DFT results

[HSE06] trigonal H3BO3 (P32): calculated least direct gap = 8.18 eV, calculated band gap with spin-orbit coupling = 8.18 eV
[r2SCAN+rVV10 shifted to the HSE06 gap] trigonal GaSiAsS (P3m1): calculated onset above band gap = 0.66 eV, onset of direct absorption at 10 per μm = 3.06 eV, direct absorption at 589 nm = 0.00 per μm, efficiency of an ideal solar cell 0.5 μm thick by direct absorption = 10.8 %
[r2SCAN] tetragonal Sr2PdPt3Ge4 (P-4m2): mean Bader basin volume (Sr) = 17.7 Å³, mean Bader basin volume (Pd) = 20.2 Å³, mean Bader basin volume (Pt) = 24.6 Å³, mean Bader basin volume (Ge) = 16.9 Å³
[r2SCAN] monoclinic Cs2K3TlF6 (C2/m): electrons per atom (filled shells, Tl 6p) = 0.5, band centre from the valence band top (filled shells, Tl 6p) = -2.29 eV, electrons per atom (filled shells, F 2p) = 5.8, band centre from the valence band top (filled shells, F 2p) = -1.46 eV